First-principles data

Calculations on Bi substituting for Se (next to 3 Ta) in HfTaS2Se2 (Cm) (1 in 12) with r2SCAN+D3(BJ) yield an electronic DOS in a window of about ±0.4 eV centered on the Fermi energy of 0.327 states/eV per atom.

With r2SCAN, we obtain for a neutral La vacancy in MgLaSb2 (P4/nmm) (64-atom cell) an electronic DOS in a window of about ±0.4 eV centered on the Fermi energy of 0.390 states/eV per atom.

Calculations on Ni2PtRu (No. 123) with r2SCAN yield an electronic DOS in a window of about ±0.4 eV centered on the Fermi energy of 1.152 states/eV per atom.

With LDA, we obtain for CuAg2SiS4 (No. 82) (remark: doubtful: the average over energy may be far from the value at the Fermi level itself, and can even change the other way) an electronic DOS in a window of about ±0.4 eV centered on the Fermi energy of 0.556 states/eV per atom.

With LDA, we obtain for L12 Rh3Ti an electronic DOS in a window of about ±0.4 eV centered on the Fermi energy of 0.873 states/eV per atom.

With r2SCAN, we obtain for an As-on-Si substitution (5-fold site) in Zn4CaSi3 (No. 123) (As doping level: 16.7%) an electronic DOS in a window of about ±0.4 eV centered on the Fermi energy of 0.189 states/eV per atom.

Calculations on the (11-20) ordered ScTe0.5S0.5 surface (No. 194) (d_slab = 3.8 Å) with r2SCAN+SOC yield an electronic DOS in a window of about ±0.4 eV centered on the Fermi energy of 0.706 states/eV per atom.

With r2SCAN+SOC, we obtain for neutral antisite W on the Mo sublattice (site 2 of 5) in Mo11W (No. 71) (24-atom supercell) an electronic DOS in a window of about ±0.4 eV centered on the Fermi energy of 0.575 states/eV per atom.